Calculated properties

Q: What does r²SCAN give for a (10-11) slab of hexagonal aluminum nitride AlN (P6_3mc, hexagonal) (wurtzite structure, 18.9 Å slab, relaxed in the 1×1 cell, cut between atomic planes 0.39 Å apart, with Al outermost on both sides) (remark: may depend on the slab's thickness)?
A: The WF (the lower of its 2 distinct values) is 4.0 eV and the WF (the higher of its 2 distinct values) is 4.5 eV.

Q: What does LDA on rescaled PBEsol geometries give for a (901) slab of cubic W (Im-3m, cubic) (off-cut from (100), not reconstructed) (remark: not checked against measurements)?
A: The WF is 4.4 eV.
In the lab, W (Im-3m) shows a work function of 4.5 eV (approximate).

Task: estimate the RPBE result for Al(111) with Ru in a quarter of its top layer (remark: the added element's arrangement is assumed).
Answer: WF 4.1 eV

Q: What does r2SCAN+rVV10 on rescaled PBEsol geometries give for a (331) slab of cubic titanium nitride TiN (Fm-3m, cubic) (stepped surface vicinal to Ti-ended (111), unreconstructed, PBEsol ground-state edge termination at mid-range μ, 3-fold coordinated Ti as least-coordinated atom, 0.67 more N atoms per period than bulk and terraces) (remark: not checked against measurements; run without spin, though a magnetic state lies lower)?
A: The WF is 4.0 eV.
As measured, TiN (Fm-3m) has a work function of 4.7 eV.

Q: What does r2SCAN+rVV10 on rescaled PBEsol geometries give for a (243) slab of cubic Ni (Fm-3m, cubic) (off-cut from (111), not reconstructed) (remark: not checked against measurements)?
A: The WF is 4.6 eV.
Experiment gives Ni (Fm-3m) a work function of 5.03 eV (polycrystal, thermionic).